DFT results

Mg substituting for Sb in rhombohedral Sb2Te3 (space group R-3m) (1 in 14) was studied in PBEsol+D3(BJ) (remark: doubtful: it includes the strain energy of another functional's geometry), where its energy of substitution equals -1.47 eV.
HfMoCN (space group P3m1) was studied in GGA-PBEsol, where its density of states N(E) averaged over approximately EF ± 0.4 eV equals 0.366 states/eV per atom.
Within revPBE, the (11-20) surface of Cd3SSeTe (space group P3m1) (6.5 Å film) is found to have an E_vac − E_VBM of 5.44 eV.
A neutral O interstitial in NbMoS4 (space group P-6m2) (under +3% of biaxial strain in the (0001) plane, 24-atom cell) was studied in rVV10, where its density of states N(E) averaged over approximately EF ± 0.4 eV equals 0.304 states/eV per atom.